Simulation summary

[hybrid DFT (HSE06)] InO [I4/mmm]: calculated band-gap energy = 1.7 eV
[r2SCAN+rVV10] AgGeSbO5 [Pna21]: compression modulus = 70 GPa
[DFT (r2SCAN)] NaZrSe2 [R-3m]: energy width ΔE of the transparent range above the lowest plasmon resonance = 0.45 eV, width of the hyperbolic energy window = 1.00 eV, C* value in CIELAB colour space = 15, lightness in CIE L*a*b* colour space = 58, color coordinate a* = -14, CIELAB b* = 2
[DFT (r2SCAN)] Na4GaAlTa2O10(001) surface [Pmc21]: surface energy = 1.4 J/m^2
[r2SCAN+U] FeSbO3 [Cm]: density ρ = 5.47 g/cc, energy relative to competing phases = 73 meV atom⁻¹
[DFT (r2SCAN)] Ca2YC6 [I4/mmm]: average volume per atom = 15 Å³ per atom
[DFT (r2SCAN)] ThWN3 [Pm-3m]: density ρ = 12.13 g/cc, energy relative to competing phases = 103 meV atom⁻¹, cohesive energy (E_coh) = 6.87 eV per atom, total DOS at the Fermi energy = 0.22 per eV per atom
[DFT (r2SCAN)] PbW2Re2O12 [Fmmm]: shear modulus of elasticity = 123 GPa, E = 315 GPa
[hybrid DFT (HSE06)] Bi2TeS2 [R3m]: calculated band-gap energy = 1.2 eV
[hybrid DFT (HSE06)] AgPdAuO4 [Pmc21]: calculated band-gap energy = 0.9 eV
[DFT (r2SCAN)] PbGeF6 [R-3]: calculated band-gap energy = 6.2 eV
[r2SCAN, for the best-conducting or the mean polarisation] LiCaO [P4/nmm]: photon energy at which the imaginary part of the interband dielectric function reaches 1 (highest-conductivity polarization or polarization average) = 2.58 eV, lowest plasmon excitation energy (polarization-averaged or polarized along the best-conducting direction) = 2.07 eV
[r2SCAN+rVV10] Ba2InNbO6 [P4mm]: compression modulus = 146 GPa
[DFT (PBEsol)] CaAu2Si2 [I4/mmm]: magnetic moment = 0.0 Bohr magnetons per atom
[r2SCAN+U] K2NiO3 [Cmcm]: compression modulus = 63 GPa
[hybrid DFT (HSE06)] Dy2CdTe4 [Fd-3m] (remark: 4f levels left out): calculated band-gap energy = 0.6 eV
[PBEsol with spin-orbit coupling] CaB6 [Pm-3m]: E_inv (PBEsol, negative for inverted bands) = -0.22 eV
[DFT (r2SCAN)] Heusler LiNi2Sn(111) surface, ISPIN = 1: surface energy = 1.2 J/m^2
[DFT (r2SCAN)] In4Ge(PF6)4BrF [P1]: shear modulus of elasticity = 4 GPa, E = 11 GPa
[hybrid DFT (HSE06)] In2SnSe [I-42d]: density ρ = 5.35 g/cc, energy relative to competing phases = 49 meV atom⁻¹
[DFT (r2SCAN)] Heusler Fe2VAl: shear modulus of elasticity = 164 GPa, E = 400 GPa
[r2SCAN+rVV10] BaSbF5 [P4/nmm]: magnetic moment = 0.0 Bohr magnetons per atom
[r2SCAN+D4] ScTi2N2 [P-3m1]: formation energy from the elements = -1.7 eV per atom
[Boltzmann equation in the hybrid HSE06] pyrite-type ZnS2, temperature: 300: direction-averaged lattice thermal conductivity κ_lat at 300 K from the HSE06 phonon BTE = 2.86 W/(m K), κL along the lowest-κL direction (HSE06, 300 K) = 2.90 W/(m K), max/min LTC anisotropy at 300 K (DFT-HSE06 + BTE) = 1.00, phonon ⟨Γ/ω⟩ at 300 K (HSE06, BTE) = 5.70 %, relative coherence contribution to the lattice thermal conductivity at 300 K (BTE, HSE06) = 9.00 %
[rev-vdW-DF2] TiSCl [Pmmn]: density ρ = 3.28 g/cc, energy relative to competing phases = 16 meV atom⁻¹, total DOS at the Fermi energy = 0.51 per eV per atom
[DFT (r2SCAN)] KZn4As2P [P4/mmm]: optical dielectric constant calculated with r2SCAN = 9.57
[DFT (r2SCAN)] Ca2V2O7 [C2/m]: density ρ = 3.02 g/cc, energy relative to competing phases = -47 meV atom⁻¹, cohesive energy (E_coh) = 6.05 eV per atom
[r2SCAN+rVV10] Mg2Zn2Te3I2 [I-4m2]: formation energy from the elements = -0.8 eV per atom
[optB86b-vdW] Sn3As2 [R-3m]: formation energy from the elements = -0.1 eV per atom
[hybrid DFT (HSE06)] HfW2O8 [P-3m1]: calculated band-gap energy = 5.3 eV
[Boltzmann equation in r2SCAN, with Ca's mass set to 137.3] Sr2CaNb4O8Te [P21/m], temperature: 300, mass of: Ca, mass: 137.3: directionally averaged κL at 300 K from the r2SCAN phonon BTE with one element's mass altered = 8.96 W/(m K), lattice thermal conductivity along the most conductive direction at 300 K (BTE, r2SCAN, atomic mass of one element changed) = 12.51 W/(m K), smallest principal component of the lattice thermal conductivity tensor at 300 K from the Boltzmann transport equation with r²SCAN and a modified mass for one element = 1.92 W/(m K), ratio of maximum to minimum directional lattice thermal conductivity at 300 K from the Boltzmann transport equation with r2SCAN and an altered atomic mass for one element = 6.53, isotopically pure average lattice thermal conductivity at 300 K (r2SCAN, BTE, one element's mass changed) = 9.04 W/(m K), mean phonon Γ/ω at 300 K (r2SCAN BTE, atomic mass of one species altered) = 0.87 %
[DFT (r2SCAN)] Hf4MoN2 [I4/mmm]: density ρ = 13.19 g/cc, energy relative to competing phases = 59 meV atom⁻¹, cohesive energy (E_coh) = 7.00 eV per atom, total DOS at the Fermi energy = 0.53 per eV per atom